compound  space group  method  me* [m₀]
orthorhombic SrMgZn2H8  Cmmm  mBEEF  0.38